| formula | symmetry | functional | E_f [eV per atom] | observed |
|---|---|---|---|---|
| PbMgO3 | R-3, rhombohedral | r2SCAN+rVV10 | -1.83 | - |
| tetragonal BaO2 | I4/mmm | DFT-r2SCAN | -2.09 | formation enthalpy -151.9 kcal/mol (single crystal, 298 K) |
| Ca5Bi3 | P63/mcm, hexagonal | DFT-r2SCAN | -1.03 | - |
| ZrCu2Zn | Fm-3m, cubic | DFT-PBE | -0.24 | - |
| BaZnOSe | P63mc, hexagonal | DFT-r2SCAN | -1.97 | - |
| WSiB | Cmcm, orthorhombic | DFT-r2SCAN | -0.10 | - |
| KCl3 | C2/m, monoclinic | r2SCAN+rVV10 | -1.24 | - |
| LuZrPd2 | P4/nmm, tetragonal | DFT-r2SCAN | -0.79 | - |